With r2SCAN, we obtain for the (001) surface of Al₂InCa₅ in #140 (outermost layer half a layer of In, subsurface 2 Ca) a vacuum work function of 3.19 eV. With r2SCAN, we obtain for the (010) surface of CrB-type HfAl in Cmcm (ending in Al over Hf) a vacuum work function of 4.67 eV. Calculations on the (001) surface of Ti6SiN4 in Cmcm (ending in TiSi over Ti) with r2SCAN yield a vacuum work function of 4.00 eV. Calculations on the (100) surface of ZnNi₂O₅ in #12 (outermost layer Zn, subsurface O) with r2SCAN yield a vacuum work function of 4.74 eV. With r2SCAN, we obtain for the (001) surface of Pd₂YGeSi in #107 (outermost layer Y, subsurface Si) a vacuum work function of 2.93 eV. With r2SCAN, we obtain for the (110) surface of TmBe13 in Fm-3c (ending in Be over 2 Be) a vacuum work function of 5.20 eV. With r2SCAN, we obtain for the (101) surface of ErCoGa5 in P4/mmm (ending in Ga over Ga and CoGa) a vacuum work function of 4.55 eV. Calculations on the (101̄0) surface of AgIr₂Mg₃Y₃ in #189 (outermost layer Mg, subsurface Ir) with r2SCAN yield a vacuum work function of 3.62 eV.